Simulation summary

Q: What does r2SCAN+rVV10 give for tetragonal TaO2 (tantalum dioxide) (space group I41/amd)?
A: The least plasma energy over polarisations is 2.29 eV, the share of sunlight that a flat surface absorbs is 35 %, the plasmonic quality −ε1/ε2 at 633 nm is 0.00, the reflectance at 633 nm is 69 %, the transmittance of daylight through a film 10 nm thick is 73 % and the contrast of the reflectance between polarisations at 633 nm is 55 points.